When a manganese interstitial (Mn_i) in h-BN (No. 194) is calculated with r²SCAN+rVV10 (remark: a lower state may be missing), the number of singly occupied orbitals in the +2 charge state is 5, the number of singly occupied orbitals in the +1 charge state is 4, the number of singly occupied orbitals in the 0 charge state is 3, the number of singly occupied orbitals in the -1 charge state is 2, the Mn local moment for q = +2 (PAW sphere) is 4.42 Bohr magnetons and the Mn local moment for q = +1 (PAW sphere) is 3.71 Bohr magnetons. We ran r²SCAN+rVV10 on interstitial C in 2H-MoS2 (P63/mmc) (remark: the spin is unsure; a lower state may be missing) and found that its number of singly occupied orbitals in the -1 charge state is 1, its number of singly occupied orbitals in the -2 charge state is 0.0 and its C local moment for q = -1 (PAW sphere) is 0.01 Bohr magnetons. We ran r2SCAN meta-GGA on Pd on Ti's site in rutile TiO2 (P42/mnm) (remark: the spin is unsure; a lower state may be missing) and found that its number of singly occupied orbitals in the -3 charge state is 1, its number of singly occupied orbitals in the -4 charge state is 0.0 and its Pd local moment for q = -3 (PAW sphere) is 0.83 Bohr magnetons. When chlorine incorporated on the fluorine sublattice (Cl_F) in tetragonal MgF2 is calculated with r2SCAN meta-GGA, the number of singly occupied orbitals in the +2 charge state is 0.0, the number of singly occupied orbitals in the +1 charge state is 1, the number of singly occupied orbitals in the 0 charge state is 0.0 and the Cl local moment for q = +1 (PAW sphere) is 0.61 Bohr magnetons. We ran r2SCAN meta-GGA on interstitial As in wurtzite GaN (P63mc) (remark: the spin is unsure; a lower state may be missing) and found that its number of singly occupied orbitals in the +3 charge state is 0.0, its number of singly occupied orbitals in the +1 charge state is 0.0, its number of singly occupied orbitals in the 0 charge state is 1, its number of singly occupied orbitals in the -1 charge state is 0.0 and its As local moment for q = 0 (PAW sphere) is 0.31 Bohr magnetons. When carbon incorporated on the aluminum sublattice (C_Al) in alpha-AlF3 (No. 167) is calculated with r2SCAN meta-GGA (remark: the spin is unsure), the number of singly occupied orbitals in the +1 charge state is 0.0, the number of singly occupied orbitals in the 0 charge state is 1, the number of singly occupied orbitals in the -1 charge state is 0.0, the number of singly occupied orbitals in the -2 charge state is 1, the number of singly occupied orbitals in the -3 charge state is 2 and the C local moment for q = 0 (PAW sphere) is 0.53 Bohr magnetons. We ran r2SCAN meta-GGA on Ti on Hf's site in HfZrO4 (Cmmm) (remark: the spin is unsure) and found that its number of singly occupied orbitals in the 0 charge state is 0.0, its number of singly occupied orbitals in the -1 charge state is 1, its number of singly occupied orbitals in the -2 charge state is 2, its Ti local moment for q = -1 (PAW sphere) is 0.88 Bohr magnetons and its Ti local moment for q = -2 (PAW sphere) is 1.42 Bohr magnetons. When interstitial Au in diamond cubic Si (Fd-3m) is calculated with r2SCAN meta-GGA (remark: the spin is unsure; a lower state may be missing), the number of singly occupied orbitals in the +1 charge state is 0.0, the number of singly occupied orbitals in the 0 charge state is 1 and the Au local moment for q = 0 (PAW sphere) is 0.10 Bohr magnetons.